| Compound | Symmetry | System | Method | Ionization potential [eV] |
|---|---|---|---|---|
| PtNa₂C₂(112̄0) slab | P3̄m1, #164 | PtNa2C2 termination above PtNa2C2, from the bulk band edges | HSE06 | 4.46 |
| AgVP2S6 | P2/c | (110) surface, ending in half a plane of S over S, Ag, P, half a plane of S and S, from the bulk band edges | HSE06 | 6.44 |